Simulation summary

* tetragonal La4Ni (No. 87): r2SCAN ρλ figure of merit along the worst transport axis 23.0 ×10⁻¹⁶ Ω m²
* tetragonal Ti2MoNi (No. 123): r2SCAN ρλ figure of merit along the worst transport axis 12.1 ×10⁻¹⁶ Ω m²
* tetragonal V2Re (No. 139): r2SCAN ρλ figure of merit along the worst transport axis 11.3 ×10⁻¹⁶ Ω m²
* La2Pt3CuSb4 (P-4m2): r2SCAN ρλ figure of merit along the worst transport axis 44.5 ×10⁻¹⁶ Ω m²
* tetragonal Th2OsPt3Si4 (No. 115): r2SCAN ρλ figure of merit along the worst transport axis 46.2 ×10⁻¹⁶ Ω m²
* rhombohedral Fe4CoGa2 (No. 166): r2SCAN ρλ figure of merit along the worst transport axis 11.5 ×10⁻¹⁶ Ω m², degree of transport spin polarisation 74 %
* Ti4ZnInO2 (P-6m2): r2SCAN ρλ figure of merit along the worst transport axis 19.0 ×10⁻¹⁶ Ω m²
* orthorhombic Ca5Au2Ge2 (No. 64): r2SCAN ρλ figure of merit along the worst transport axis 44.6 ×10⁻¹⁶ Ω m²
* rhombohedral YRh4Al3 (No. 166): r2SCAN ρλ figure of merit along the worst transport axis 44.0 ×10⁻¹⁶ Ω m²
* YMg5Ni2 (Immm): r2SCAN ρλ figure of merit along the worst transport axis 15.0 ×10⁻¹⁶ Ω m²
* rhombohedral RhPd3Pt3 (No. 148): r2SCAN ρλ figure of merit along the worst transport axis 9.06 ×10⁻¹⁶ Ω m², degree of transport spin polarisation 27 %
* CaPdAs (I41md): r2SCAN ρλ figure of merit along the worst transport axis 27.3 ×10⁻¹⁶ Ω m²